(101) surface of α-cristobalite SiO<sub>2</sub> with 4.9 Q³ silanols/nm², band of the Si-O stretch of O bonded to Si and Y (the lower in wavenumber of 2 such; one mode per cell) at the reacting site after the step Y-O-H* + HfCl4 → Y-O-HfCl3* + HCl (earlier: YCp3 binds at O-H and loses Cp as CpH, then H2O replaces the grafted group's Cp with OH, releasing CpH (twice)), 1.6 nm² cell by PBEsol (remark: such values missed their lab check in r2SCAN+rVV10; another conformer than in r2SCAN+rVV10; one OH had gained or lost an atom beforehand, which the equation doesn't show; the product may have lower forms) -> harmonic vibrational wavenumber ν̃ 1002 1/cm